Computed values

TiBr₄/Ir(111), clean surface, molecularly adsorbed at 0.98 per nm² | rev-vdW-DF2 | shortest bond from adsorbate Ti to surface Ir 2.37 Å